Calculated properties

Crystal	Space group	System	Method	Result
copper arsenide (Cu₃As₂)	No. 166	-	r2SCAN+rVV10	density 7.05 g/cm³; energy above competing phases 98 meV/atom; cohesive energy 3.61 eV/atom; states at Fermi level 0.37 per eV per atom
scandium vanadium nitride (ScVN₂)	No. 141	double counting: following, bands: pbesol, kelvin: 300	PBEsol+DMFT at 300 K	magnetic ions' share of the states at the poorer edge of the gap by DMFT, taken as 0 if there is no gap or a wide band sets it 0.00 %